Computed values

[GGA-PBEsol] IrRh7 [Fm-3m, No. 225], nickel at the iridium position (Ni_Ir), substituted fraction x = 1/4: electronic density of states near the Fermi level (within about 0.4 eV) = 1.307 states/eV per atom
[GGA-PBEsol] PdNi2S4 [I41/amd], neutral Ni-on-Pd antisite, 28-atom cell: electronic density of states near the Fermi level (within about 0.4 eV) = 0.573 states/eV per atom
[HISS] Pt4S4Se3Te [Pm, No. 6], neutral sulfur monovacancy (V_S) (site 3 of 4), supercell size: 24 atoms: electronic density of states near the Fermi level (within about 0.4 eV) = 0.174 states/eV per atom
[HSE] NbPt9Zn2 [P4/mmm, No. 123], neutral platinum monovacancy (V_Pt) (site 2 of 4), supercell size: 24 atoms: electronic density of states near the Fermi level (within about 0.4 eV) = 0.472 states/eV per atom
[HSE] NbTi3O8 [Pmm2, No. 25], chlorine at the oxygen position (Cl_O) (site 2 of 6), substituted fraction x = 1/16: electronic density of states near the Fermi level (within about 0.4 eV) = 0.179 states/eV per atom
[HSE] ZrGaSe [P4/nmm, No. 129], neutral native gallium interstitial (Ga_i), supercell size: 24 atoms: electronic density of states near the Fermi level (within about 0.4 eV) = 0.190 states/eV per atom
[GGA-PBEsol] Ca2RuAg3O6 [C2/m, No. 12], zinc at the silver position (Zn_Ag) (3-fold site), substituted fraction x = 1/9 (remark: not the ground state): electronic density of states near the Fermi level (within about 0.4 eV) = 0.220 states/eV per atom, electron spin polarization in an energy window around EF = -7.62 %, total spin moment per cell = 7.994 μB, max. atomic spin moment ms = 1.535 μB
[rVV10] Hf3Zr2Se7Te3 [P3m1], I substituting for Se (site 6 of 7), 1 in 21: electronic density of states near the Fermi level (within about 0.4 eV) = 0.277 states/eV per atom
[HSE] Y6As2SbBi3 [P-1], neutral Y vacancy (next to 2 As, 3 Bi and 1 Sb), 36-atom cell: electronic density of states near the Fermi level (within about 0.4 eV) = 0.220 states/eV per atom
[GGA-PBEsol] BaFe2C2 [I4/mmm, No. 139], neutral native iron interstitial (Fe_i), supercell size: 25 atoms: electronic density of states near the Fermi level (within about 0.4 eV) = 0.762 states/eV per atom, electron spin polarization in an energy window around EF = -5.20 %, total spin moment per cell = 0.692 μB, max. atomic spin moment ms = 0.541 μB
[HSE03] Zr2PdGe2 [C2/m, No. 12], silicon at the germanium position (Si_Ge) (next to 1 Ge, 3 Pd and 5 Zr), substituted fraction x = 1/12: electronic density of states near the Fermi level (within about 0.4 eV) = 0.396 states/eV per atom
[HSE12s] Zr6FeAl2 [P-62m, No. 189], neutral aluminum-on-zirconium antisite defect (Al_Zr) (14-fold site), supercell size: 27 atoms: electronic density of states near the Fermi level (within about 0.4 eV) = 0.781 states/eV per atom
[r²SCAN] TiNb3CN3 [Pm-3m, No. 221]: electronic density of states near the Fermi level (within about 0.4 eV) = 0.452 states/eV per atom
[HISS] Ba3FeSn2O9 [P-3m1, No. 164]: electronic density of states near the Fermi level (within about 0.4 eV) = 0.078 states/eV per atom, electron spin polarization in an energy window around EF = 99.93 %, max. atomic spin moment ms = 3.909 μB
[DFT-LDA] Ta3WS6Se2 [Imm2, No. 44], tellurium at the selenium position (Te_Se), substituted fraction x = 1/4: electronic density of states near the Fermi level (within about 0.4 eV) = 0.523 states/eV per atom
[GGA-PBEsol] Hf2PtAl2 [P4/mbm, No. 127], neutral aluminum monovacancy (V_Al), supercell size: 40 atoms: electronic density of states near the Fermi level (within about 0.4 eV) = 0.491 states/eV per atom
[WC] A15 V3Ge: electronic density of states near the Fermi level (within about 0.4 eV) = 1.295 states/eV per atom
[GGA-PBEsol] Mg4Ag3In [P4/mmm], neutral In vacancy, 64-atom cell: electronic density of states near the Fermi level (within about 0.4 eV) = 0.274 states/eV per atom
[DFT-LDA] Zn2Ga [I4/mmm, No. 139]: electronic density of states near the Fermi level (within about 0.4 eV) = 0.266 states/eV per atom
[rev-vdW-DF2] Hf5NbN6 [R32, No. 155], neutral hafnium-on-niobium antisite defect (Hf_Nb), supercell size: 48 atoms: electronic density of states near the Fermi level (within about 0.4 eV) = 0.274 states/eV per atom
[HSE] La2Rh4CuSn3 [P-4m2, No. 115], neutral tin-on-rhodium antisite defect (Sn_Rh) (site 3 of 3), supercell size: 30 atoms: electronic density of states near the Fermi level (within about 0.4 eV) = 0.407 states/eV per atom
[vdW-DF3-opt1] Sc3Ni8In [P3m1, No. 156], neutral nickel monovacancy (V_Ni) (site 1 of 4), supercell size: 36 atoms: electronic density of states near the Fermi level (within about 0.4 eV) = 0.814 states/eV per atom
[r²SCAN] Ta2Mo3CrC6 [P3m1, No. 156], neutral tantalum monovacancy (V_Ta) (site 1 of 2), supercell size: 48 atoms: electronic density of states near the Fermi level (within about 0.4 eV) = 0.379 states/eV per atom
[r²SCAN] Y2Fe2CSi2 [C2/m, No. 12]: electronic density of states near the Fermi level (within about 0.4 eV) = 0.440 states/eV per atom, Voigt–Reuss–Hill shear modulus = 87.65 GPa, isotropic Young's modulus in the Voigt–Reuss–Hill (VRH) scheme = 215.2 GPa, polycrystalline Poisson's ratio ν (Hill average) = 0.228, longitudinal wave speed cL in a polycrystal = 6.696 km/s, transverse elastic wave velocity in the polycrystal = 3.976 km/s